DFT results

* gaseous MoF5(NCO), name: pentafluoro(isocyanato)molybdenum: r2SCAN-D4//ωB97X-D3(BJ) (remark: not checked against measurements; a structure keeps a stray imaginary mode) adiabatic EA 3.76 eV, anion VDE 3.95 eV
* gaseous Rh(CO)(CNMe), name: carbonyl(methyl isocyanide)rhodium: CCSD(T)//ωB97X-D3(BJ) (remark: not checked against measurements; a large triples correction) adiabatic EA 1.59 eV
* gaseous ZnEt(OtBu), name: (tert-butoxo)(ethyl)zinc: r2SCAN-D4//ωB97X-D3(BJ) (remark: not checked against measurements; the ion is at best metastable) adiabatic EA -0.01 eV, anion VDE 0.89 eV
* gaseous Sc(NCO)2, name: bis(isocyanato)scandium: ωB97M-V//ωB97X-D3(BJ) (remark: not checked against measurements) adiabatic EA 1.65 eV
* gaseous ZrOI, name: iodooxozirconium: ωB97M-V//ωB97X-D3(BJ) (remark: not checked against measurements; spin-contaminated) adiabatic EA 1.62 eV
* gaseous WO2H, name: hydridodioxotungsten: PBE0-D3(BJ)//ωB97X-D3(BJ) (remark: not checked against measurements; a ground state's spin is unsure) adiabatic EA 2.05 eV, anion VDE 2.50 eV
* gaseous MoCl4(NCO), name: tetrachloro(isocyanato)molybdenum: ωB97M-V//ωB97X-D3(BJ) (remark: not checked against measurements) adiabatic EA 4.36 eV
* gaseous CF3CHCF: ωB97M-V//ωB97X-D3(BJ) (remark: not checked against measurements) adiabatic EA 2.47 eV
* gaseous (CF3)2CHOH, name: hexafluoroisopropanol: B2GP-PLYP-D3(BJ)//ωB97X-D3(BJ) (remark: not checked against measurements) adiabatic electron affinity (AEA) for forming the rearranged anion 0.30 eV
* gaseous GaMe2(tBu), name: (tert-butyl)dimethylgallium: r2SCAN-D4//ωB97X-D3(BJ) (remark: not checked against measurements; the ion is at best metastable) adiabatic EA 0.16 eV, anion VDE 0.89 eV
* gaseous Ni(CO)(NCMe), name: (acetonitrile)(carbonyl)nickel: ωB97M-V//ωB97X-D3(BJ) (remark: not checked against measurements) adiabatic EA 0.17 eV
* gaseous BH(NMe2), name: (dimethylamido)hydridoboron: CCSD(T)//ωB97X-D3(BJ) (remark: not checked against measurements; the ion is at best metastable) adiabatic EA -0.04 eV, anion VDE 0.17 eV
* gaseous CoH(chd), name: (1,3-cyclohexadiene)hydridocobalt: ωB97M-V//ωB97X-D3(BJ) (remark: not checked against measurements; a ground state's spin is unsure) adiabatic EA 0.59 eV
* gaseous F2, name: fluorine: B2GP-PLYP-D3(BJ)//ωB97X-D3(BJ) (remark: not checked against measurements) adiabatic electron affinity EA_ad (pronounced bond stretching in the anion) 3.32 eV, E(neutral) − E(anion) at the optimised anion geometry (strongly stretched) 4.64 eV
* gaseous InMe(AsH3), name: (arsine)(methyl)indium: ωB97M-V//ωB97X-D3(BJ) (remark: not checked against measurements; more diffuse functions might bind the anion more) adiabatic EA 0.08 eV, anion VDE 0.19 eV
* gaseous ZrCp(OH), name: (cyclopentadienyl)(hydroxo)zirconium: r2SCAN-D4//ωB97X-D3(BJ) (remark: not checked against measurements; a ground state's spin is unsure) adiabatic EA 0.40 eV, anion VDE 0.47 eV